Computed values

transition-state theory with Eckart tunneling on PBE0-D3(BJ)//ωB97X-D3(BJ) (ωB97X-V for some structures) run on gas-phase oxidative addition Ru(cymene) + NH3 → RuH(cymene)(NH2), cymene: p-cymene (remark: the same calculation in ωB97M-V missed its lab check on rates; needs a change of spin, so may be far slower; may be far slower at low pressure) finished: common logarithm of the limiting high-pressure second-order rate constant in cm³/(molecule·s) at 100 °C via the triplet pathway = -13.9, common logarithm of the limiting high-pressure second-order rate constant in cm³/(molecule·s) at 200 °C via the triplet pathway = -13.8, common logarithm of the limiting high-pressure second-order rate constant in cm³/(molecule·s) at 300 °C via the triplet pathway = -13.7, common logarithm of the limiting high-pressure second-order rate constant in cm³/(molecule·s) at 400 °C via the triplet pathway = -13.6
transition-state theory with Eckart tunneling on PW6B95-D3(BJ)//ωB97X-D3(BJ) run on gas-phase ligand exchange between PtCl₂(CO)₂ and BH₃ to form PtHCl(CO)₂ and BH₂Cl (remark: not checked against measurements; overstated, as the saddle lies below the reactants) finished: log₁₀ of the second-order rate constant (cm³ molecule⁻¹ s⁻¹) in the infinite-pressure limit at 100 °C = -11.2, log₁₀ of the second-order rate constant (cm³ molecule⁻¹ s⁻¹) in the infinite-pressure limit at 200 °C = -11.6, log₁₀ of the second-order rate constant (cm³ molecule⁻¹ s⁻¹) in the infinite-pressure limit at 300 °C = -11.9, log₁₀ of the second-order rate constant (cm³ molecule⁻¹ s⁻¹) in the infinite-pressure limit at 400 °C = -12.1
transition-state theory with Eckart tunneling on r2SCAN-D4//ωB97X-D3(BJ) run on MoCl₅ + H₂O₂ → Mo(OOH)Cl₄ + HCl (gas-phase protonolysis) (remark: the same calculation in ωB97M-V missed its lab check on rates) finished: log₁₀ of the second-order rate constant (cm³ molecule⁻¹ s⁻¹) in the infinite-pressure limit at 100 °C = -14.4, log₁₀ of the second-order rate constant (cm³ molecule⁻¹ s⁻¹) in the infinite-pressure limit at 200 °C = -14.4, log₁₀ of the second-order rate constant (cm³ molecule⁻¹ s⁻¹) in the infinite-pressure limit at 300 °C = -14.4, log₁₀ of the second-order rate constant (cm³ molecule⁻¹ s⁻¹) in the infinite-pressure limit at 400 °C = -14.3
transition-state theory with Eckart tunneling on CCSD(T)//ωB97X-D3(BJ) run on insertion reaction TiI₄ + SiF₂ → Ti(SiF₂I)I₃ in the gas phase (remark: the same calculation in ωB97M-V missed its lab check on rates; overstated, as the saddle lies below the reactants; may be far slower at low pressure; its basis overbinds saddles with such heavy atoms, so the barrier is probably too low) finished: log₁₀ of the second-order rate constant (cm³ molecule⁻¹ s⁻¹) in the infinite-pressure limit at 100 °C = -13.7, log₁₀ of the second-order rate constant (cm³ molecule⁻¹ s⁻¹) in the infinite-pressure limit at 200 °C = -13.8, log₁₀ of the second-order rate constant (cm³ molecule⁻¹ s⁻¹) in the infinite-pressure limit at 300 °C = -13.8, log₁₀ of the second-order rate constant (cm³ molecule⁻¹ s⁻¹) in the infinite-pressure limit at 400 °C = -13.8
transition-state theory with Eckart tunneling on ωB97M-V//ωB97X-D3(BJ) run on gas-phase reaction MoOCl4 + Si(OH)(OSiH3)3 → MoO(OH)Cl3 + SiCl(OSiH3)3, second reactant: a molecular model of a lone silanol; surface modeled: silica (remark: not checked against measurements) finished: log₁₀ of the second-order rate constant (cm³ molecule⁻¹ s⁻¹) in the infinite-pressure limit at 100 °C = -25.1, log₁₀ of the second-order rate constant (cm³ molecule⁻¹ s⁻¹) in the infinite-pressure limit at 200 °C = -23.5, log₁₀ of the second-order rate constant (cm³ molecule⁻¹ s⁻¹) in the infinite-pressure limit at 300 °C = -22.4, log₁₀ of the second-order rate constant (cm³ molecule⁻¹ s⁻¹) in the infinite-pressure limit at 400 °C = -21.6
transition-state theory with Eckart tunneling on PBE0-D3(BJ)//ωB97X-D3(BJ) run on HfCl₄ + Si₂H₆ → Hf(SiH₃)Cl₃ + SiH₃Cl (silylation, gas phase) (remark: not checked against measurements) finished: log₁₀ of the second-order rate constant (cm³ molecule⁻¹ s⁻¹) in the infinite-pressure limit at 100 °C = -34.4, log₁₀ of the second-order rate constant (cm³ molecule⁻¹ s⁻¹) in the infinite-pressure limit at 200 °C = -30.1, log₁₀ of the second-order rate constant (cm³ molecule⁻¹ s⁻¹) in the infinite-pressure limit at 300 °C = -27.3, log₁₀ of the second-order rate constant (cm³ molecule⁻¹ s⁻¹) in the infinite-pressure limit at 400 °C = -25.3
transition-state theory with Eckart tunneling on PBE0-D3(BJ)//ωB97X-D3(BJ) run on gas-phase oxidative addition CuCp + Si2H6 → Cu(SiH3)2Cp (remark: the same calculation in ωB97M-V missed its lab check on rates; in ωB97M-V at 300 °C it's limited by collisions, so only an upper bound; overstated, as the saddle lies below the reactants; may be far slower at low pressure) finished: log₁₀ of the second-order rate constant (cm³ molecule⁻¹ s⁻¹) in the infinite-pressure limit at 100 °C = -9.5, log₁₀ of the second-order rate constant (cm³ molecule⁻¹ s⁻¹) in the infinite-pressure limit at 200 °C = -9.4, log₁₀ of the second-order rate constant (cm³ molecule⁻¹ s⁻¹) in the infinite-pressure limit at 300 °C = -9.4, log₁₀ of the second-order rate constant (cm³ molecule⁻¹ s⁻¹) in the infinite-pressure limit at 400 °C = -9.3
transition-state theory with Eckart tunneling on PW6B95-D3(BJ)//ωB97X-D3(BJ) run on gas-phase reaction Hf(CH3)2Cp2 + SiH(OSiH3)3 → Hf(Si(OSiH3)3)(CH3)2Cp + CpH, second reactant: a molecular model of a hydride; surface modeled: silica (remark: not checked against measurements) finished: log₁₀ of the second-order rate constant (cm³ molecule⁻¹ s⁻¹) in the infinite-pressure limit at 100 °C = -47.5, log₁₀ of the second-order rate constant (cm³ molecule⁻¹ s⁻¹) in the infinite-pressure limit at 200 °C = -41.2, log₁₀ of the second-order rate constant (cm³ molecule⁻¹ s⁻¹) in the infinite-pressure limit at 300 °C = -37.1, log₁₀ of the second-order rate constant (cm³ molecule⁻¹ s⁻¹) in the infinite-pressure limit at 400 °C = -34.2